DFT results

PBEsol+SOC predicts that hexagonal ordered Sn<sub>0.5</sub>Ge<sub>0.5</sub> (space group P6<sub>3</sub>mc, #186) has an average DOS within approximately ±0.2 eV of the Fermi level of 0.041 states/eV per atom.
r²SCAN predicts that rhombohedral ordered MgS<sub>0.8</sub>Se<sub>0.2</sub> (space group R3m, #160) has a heat of formation of -1.62 eV/atom.
SevenNet-0 (machine-learned potential) gives orthorhombic B2 Co1 Mn3 (space group Fmm2, #42) an average volume per atom of 8.9 Å³ per atom.
N12 predicts that orthorhombic Ag3 La2 Si1 (space group Pmm2, #25) (in the unit cell of La<sub>2</sub>Pt<sub>3</sub>Si) has an average DOS within approximately ±0.2 eV of the Fermi level of 0.755 states/eV per atom.